Crystal; Space group; Case; Theory; Remark; Result
CsAuNH3; C2/c; gold-site cadmium, 1 out of 8; DFT (r2SCAN); doubtful; "net spin moment of the cell 0.335 μB; largest spin moment on one atom 0.018 μB"
altaite (lead telluride); -; lead-site hafnium, 1 out of 16; DFT (LDA); doubtful: the moment doesn't fit the electron count, so bands are partly filled on this k-mesh; "net spin moment of the cell 0.615 μB; largest spin moment on one atom 0.148 μB"
NaNiAsO4; R-3; oxygen-site hydrogen (3-fold site), 1 out of 24; DFT (PBEsol); -; "net spin moment of the cell 11 μB; largest spin moment on one atom 1.566 μB"
silica (SiO2); Ibam; silicon-site rhenium (site 1 of 2), 1 out of 12; DFT (LDA); -; "net spin moment of the cell 1 μB; largest spin moment on one atom 0.725 μB"
RbAgF2; R-3m; neutral vacant rubidium site, 28 atoms/cell; rMS-RPBEl; -; "net spin moment of the cell 1.001 μB; largest spin moment on one atom 0.108 μB"
2H-WTe2; P63/mmc; Ru substituting for W, 25% Ru; r²SCAN+rVV10; doubtful: the moment doesn't fit the electron count, so bands are partly filled on this k-mesh; "net spin moment of the cell 1 μB; largest spin moment on one atom 0.745 μB"
UCaO4; R-3m; neutral vacant calcium site, 24 atoms/cell; PBEsol+SOC; doubtful: the moment doesn't fit the electron count, so bands are partly filled on this k-mesh; "net spin moment of the cell 0.989 μB; largest spin moment on one atom 0.092 μB; largest orbital moment on one atom, in size 0.026 μB"
wolframite-type MgMoO4; P2/c; Zn substituting for Mo, 1 in 4; r²SCAN+D3(BJ); -; "net spin moment of the cell 4 μB; largest spin moment on one atom 0.892 μB"
Cs2CaCl2I2; I4/mmm; Te substituting for I, 1 in 10; r²SCAN+D3(BJ); -; "net spin moment of the cell 1 μB; largest spin moment on one atom 0.657 μB"
SrAlSiN3; P21; neutral Al-on-Sr antisite, 48-atom cell; GAM; -; "net spin moment of the cell 1 μB; largest spin moment on one atom 0.189 μB"
MgCd5SeTe5; Pm; neutral vacant cadmium site (site 3 of 5), 24 atoms/cell; DFT (PBEsol); doubtful; "net spin moment of the cell 0.278 μB; largest spin moment on one atom 0.048 μB"
alpha-sodium dichromate; -; oxygen-site chlorine (site 1 of 7), 1 out of 28; DFT (LDA); -; "net spin moment of the cell 1 μB; largest spin moment on one atom 0.904 μB"
FePO4; P-1; neutral Li interstitial, 36-atom cell; DFT (r2SCAN); doubtful; "net spin moment of the cell 0.173 μB; largest spin moment on one atom 3.981 μB"
NaLi2Sb; Fm-3m; neutral Li-on-Sb antisite, 32-atom cell; optB86b-vdW; doubtful: the moment doesn't fit the electron count, so bands are partly filled on this k-mesh; "net spin moment of the cell 0.817 μB; largest spin moment on one atom 0.044 μB"
MgCd4S5; Cm; sulfur-site chlorine (site 2 of 5), 1 out of 15; GAM; doubtful: the moment doesn't fit the electron count, so bands are partly filled on this k-mesh; "net spin moment of the cell 0.540 μB; largest spin moment on one atom 0.023 μB"
K2SrTa2O7; I4/mmm; oxygen-site fluorine (site 1 of 3), 1 out of 14; DD-RSH-CAM; doubtful; "net spin moment of the cell 0.000 μB; largest spin moment on one atom 0.000 μB"
H4MnAs3NS6; R3; C substituting for N, 1 in 4; r²SCAN+rVV10; -; "net spin moment of the cell 19 μB; largest spin moment on one atom 4.432 μB"
manganese mononitride (MnN); I4/mmm; nitrogen-site phosphorus, 1 out of 16; hybrid DFT (HSE06); doubtful; net spin moment of the cell 0.549 μB
CsMnCl3; Pm-3m; Sr substituting for Mn, 1 in 8; r²SCAN+rVV10; -; "net spin moment of the cell 5 μB; largest spin moment on one atom 4.533 μB"
CaNi4O8; R-3m; oxygen-site phosphorus (site 1 of 2), 1 out of 16; r²SCAN+rVV10; -; "net spin moment of the cell 3 μB; largest spin moment on one atom 1.636 μB"
zinc metavanadate (ZnV2O6); Amm2; neutral native zinc interstitial, 36 atoms/cell; DFT (r2SCAN); doubtful: the moment doesn't fit the electron count, so bands are partly filled on this k-mesh; "net spin moment of the cell 1.777 μB; largest spin moment on one atom 0.658 μB"
Li2AgBiCl6; R3; neutral vacant chlorine site (site 1 of 2), 30 atoms/cell; r²SCAN+D3(BJ); -; "net spin moment of the cell 1 μB; largest spin moment on one atom 0.360 μB"
thortveitite-type scandium disilicate; -; scandium-site lead, 16.7% Pb doping; DFT (r2SCAN); -; "net spin moment of the cell 0.999 μB; largest spin moment on one atom 0.266 μB"
barium metaniobate (BaNb2O6); C2/m; neutral copper interstitial, 27 atoms/cell; r²SCAN+D3(BJ); -; "net spin moment of the cell 1 μB; largest spin moment on one atom 0.263 μB"
CsNa2H3; Immm; sodium-site calcium, 1 out of 18; DFT (PBEsol); -; "net spin moment of the cell 1 μB; largest spin moment on one atom 0.054 μB"
SrSnF6; Fm-3m; tin-site indium, 1 out of 4; WC; -; "net spin moment of the cell 1 μB; largest spin moment on one atom 0.141 μB"
Ga5Al3TeSe7; P3m1; selenium-site antimony (site 4 of 7), 3.57% Sb doping; TASK; doubtful: the moment doesn't fit the electron count, so bands are partly filled on this k-mesh; "net spin moment of the cell 0.778 μB; largest spin moment on one atom 0.119 μB"
Ge3Si; P3m1; silicon-site arsenic (site 1 of 4), 1 out of 12; rVV10; doubtful; "net spin moment of the cell 0.259 μB; largest spin moment on one atom 0.017 μB"
Mg3Zn5S8; P3m1; As substituting for S (site 5 of 8), 1 in 24; DFT (PBEsol); -; "net spin moment of the cell 1 μB; largest spin moment on one atom 0.398 μB"
Ba4Bi2O; P2_1/m; neutral vacant barium site (site 3 of 3), 28 atoms/cell; r²SCAN+D3(BJ); doubtful: the moment doesn't fit the electron count, so bands are partly filled on this k-mesh; "net spin moment of the cell 1.006 μB; largest spin moment on one atom 0.287 μB"
montroydite (mercuric oxide); -; mercury-site gold, 1 out of 16; EV93; -; "net spin moment of the cell 0.999 μB; largest spin moment on one atom 0.420 μB"
RbSnBi; P6_3mc; tin-site gallium, 1 out of 8; hybrid DFT (HSE06); doubtful; "net spin moment of the cell 0.500 μB; largest spin moment on one atom 0.087 μB"